First-principles data

amorphous In-Ga-Zn-O (In:Ga:Zn = 1:1:2), In atom (with a share of the trapped electrons; neighbours O at 2.14, 2.16, 2.18 and 2.32 Å; nearest metal Ga at 2.58 Å; 4.2 Å from the defect) at interstitial H (charge -1; as a hydroxyl; nearest metals Zn at 2.5 Å, Ga at 2.5 Å, Zn at 2.6 Å, Ga at 2.7 Å and Zn at 2.8 Å) by DFT-r2SCAN (remark: a learned potential made the glass; metals trap two of the electrons, and in HSE06 such forms are almost never as stable as charge +1; includes a lasting rearrangement of the glass) => s-electron gain inside the atomic sphere vs. the same atom with no defect 0.10
amorphous Ga-Zn-O with Ga:Zn = 5:1, Ga atom (with a share of the trapped electrons; neighbours O at 1.83, 1.87 and 1.89 Å; nearest metal Ga at 2.32 Å; 4.73 Å from the defect) at an O vacancy holding one H (charge -1; as H on metal; the missing O was bonded to 3 Ga; nearest metals Ga at 1.8 Å, Ga at 1.8 Å, Ga at 2.5 Å, Ga at 3.4 Å and Ga at 3.7 Å) by DFT-r2SCAN (remark: a learned potential made the glass; metals trap two of the electrons) => s-electron gain inside the atomic sphere vs. the same atom with no defect 0.12
amorphous In-Ga-Zn-O (In:Ga:Zn = 1:4:1), Ga atom (with a share of the trapped electrons; neighbours O at 1.83, 1.88 and 1.94 Å; nearest metal Zn at 2.40 Å; 1.74 Å from the defect) at an O vacancy (charge 0; the missing O was bonded to 1 Ga and 2 Zn; nearest metals Zn at 1.5 Å, Ga at 1.7 Å, Zn at 1.9 Å, Ga at 3.2 Å and In at 3.6 Å) by DFT-r2SCAN (remark: a learned potential made the glass; includes a lasting rearrangement of the glass) => s-electron gain inside the atomic sphere vs. the same atom with no defect 0.08
amorphous In-Ga-Zn oxide (In:Ga:Zn = 1:3:6), Ga atom (with a share of the trapped electrons; neighbours O at 1.90, 1.92 and 1.96 Å; nearest metal Zn at 2.43 Å; 3.41 Å from the defect) at interstitial H (charge -1; as a hydroxyl; nearest metals Ga at 2.5 Å, Zn at 2.5 Å, In at 3.0 Å, In at 3.0 Å and Ga at 3.0 Å) by DFT-r2SCAN (remark: a learned potential made the glass; it may ionize in a larger cell; metals trap two of the electrons, and in HSE06 such forms are almost never as stable as charge +1) => s-electron gain inside the atomic sphere vs. the same atom with no defect 0.16